1. reaction MeCpH* → (MeCp)* + H* on Ru(0001), MeCpH: 1-methylcyclopentadiene: rev-vdW-DF2 (remark: not checked against measurements) reaction energy relative to isolated adsorbed species, without coadsorbate interactions -0.69 eV
2. Cu (Fm-3m, No. 225), vanadium replacing copper at the pure edge (1/2)⟨110⟩ dislocation, 1/2⟨110⟩(111) slip system, dislocation line along ⟨112⟩, one defect every 8.7 Å along the dislocation: GGA-PBEsol bulk value of the shortest V bond length 2.54 angstrom, q_Löwdin(V), bulk -0.10 e, Hirshfeld magnetic moment of V in the bulk 1.07 Bohr magnetons
3. reaction Ru(acac)3* → Ru(acac)2* + acac* on Ru/Si-terminated CsCl-type RuSi(110), acac: acetylacetonate: harmonic transition-state theory on rev-vdW-DF2 (remark: this method missed its lab check on barriers; DFT didn't follow the whole path) lg(k_fwd/s⁻¹) at 200 °C 8.8, lg(k_fwd/s⁻¹) at 300 °C 9.7, lg(k_fwd/s⁻¹) at 400 °C 10.3, log10 of the site-normalized backward rate constant in s⁻¹ at unit coverages, 300 °C -4.6, log10 of the reactive uptake coefficient per gas-surface collision at T = 300 °C -2.6
4. amorphous InGaZnO_x (In/Ga/Zn molar ratio 2/2/1), O atom (bonded to 1 In and 2 Ga; 2.70 Å from the defect) at interstitial H (charge -1; as H on metal; nearest metals In at 1.8 Å, Ga at 2.7 Å, In at 2.9 Å, Ga at 3.3 Å and Ga at 3.7 Å): HSE06 on r²SCAN geometries (remark: such values missed their lab check; a learned potential made the glass; usually not the lowest form at this charge; includes a lasting rearrangement of the glass) ¹⁷O quadrupole coupling constant (C_Q) 6.26 MHz
5. the gas-phase dissociation Si(O)Me → SiO + CH3: ωB97M-V//ωB97X-D3(BJ) (remark: not checked against measurements) bond dissociation energy at 0 K 0.86 eV
6. (101)-oriented α-cristobalite SiO2 with surface Si–H species at an areal density of 4.9 nm⁻², reaction BuSH → SBu* + H* (by S-H scission, opening one of the surface's Si-O bonds; BuSH = butanethiol), A = 1.63 nm² per cell: r²SCAN+rVV10 (remark: not checked against measurements) reaction energy to the adsorbed products, relative to the separated reactants 0.92 eV
7. amorphous Al2O3 surface with an OH density of 7.2 nm⁻², reaction [C5HF6O2]* + MoCl5 → Cl* + [C5HF6O2]MoCl4 at a full inhibitor layer of hexafluoroacetylacetone (enol) (bound by Hhfac + OH* → C5HO2F6* + H2O; 2.7 per nm²), less one molecule per cell,, A = 1.11 nm² per cell: optB88-vdW//r²SCAN+rVV10 (remark: not checked against measurements; one patch of a glass that a learned potential made; the separated products may be too high; the slab has a lower form) overall energy change of reaction from isolated reactants to isolated products 0.54 eV
8. interstitial O in amorphous In-Ga-Zn oxide (In:Ga:Zn = 4:1:1), at a site where it rests at charge 0 as a peroxide ion, with O bonded to Zn at 2.01 Å, In at 2.21 Å, In at 2.65 Å, and O bonded to In at 2.20 Å, In at 2.26 Å, Fermi level at the conduction band minimum, against ½O2: HSE06 (remark: a learned potential made the glass; not checked against measurements, and a related check on crystals missed; one site in one model) E_f (q = -2) -0.36 eV